Reacted SF4 (split into FS (on Co and Si) and 3 × F (on Si)) on CoSi<sub>2</sub>(111) (bare, Si-Co-Si termination) (adsorbed at a surface density of 0.91 × 10¹⁴ per cm²) was studied in r2SCAN on r2SCAN+rVV10 geometries (remark: other products may be lower), where its work function with the adsorbate equals 5.65 eV.
Within r2SCAN on r2SCAN+rVV10 geometries, the adsorbed product of the step Ru(dmbd)(CO)3 → Ru(dmbd)(CO)2* + CO* (dmbd = 2,3-dimethylbutadiene) on pristine TiN (100) facet (adsorbed at a surface density of 0.86 × 10¹⁴ per cm²) (remark: the product may have lower forms) is found to have a work function with the adsorbate of 3.60 eV.
Intact adsorbed 1,2,4-triazole on Ru(0001) fully covered with fcc-site H (adsorbed at a surface density of 0.99 × 10¹⁴ per cm²) was studied in r2SCAN on r2SCAN+rVV10 geometries, where its work function with the adsorbate equals 4.50 eV.
Within r2SCAN on r2SCAN+rVV10 geometries, intact adsorbed EtOH on bare Cu(100) surface (adsorbed at a surface density of 0.99 × 10¹⁴ per cm²) is found to have a work function with the adsorbate of 3.84 eV.
Within r2SCAN on r2SCAN+rVV10 geometries, reacted SiH2I2 (split into HISi (on Ir and O), OH (with O from the slab, with no bond to the surface) and I (on Ir)) on Ir(111) surface with a 1/4 ML (2×2) oxygen overlayer in fcc hollow sites (adsorbed at a surface density of 0.98 × 10¹⁴ per cm²) (remark: other products may be lower) is found to have a work function with the adsorbate of 5.19 eV.
Within r2SCAN on r2SCAN+rVV10 geometries, reacted HfCp(NMe2)3 (split into C11H22HfN3 (on Al and Ru) and H (on Ru)) on bare RuAl(110) (coverage 1.00 per nm²) (remark: other products may be lower) is found to have a work function with the adsorbate of 3.56 eV.
Within r2SCAN on r2SCAN+rVV10 geometries, reacted BF3 (split into BF2 (on Si) and F (on Si)) on bare NiSi(010), in the setting Pnma, whose b is the shortest axis (coverage 0.89 per nm²) (remark: the thin slab distorts; the surface is metastable, as it has a lower form; other products may be lower) is found to have a work function with the adsorbate of 5.16 eV.
Within r2SCAN on r2SCAN+rVV10 geometries, reacted GaEt3 (split into C2H5Ga (on Rh) and 2 × C2H5 (on Rh)) on bare Rh(111) surface (adsorbed at a surface density of 1.01 × 10¹⁴ per cm²) (remark: other products may be lower) is found to have a work function with the adsorbate of 4.03 eV.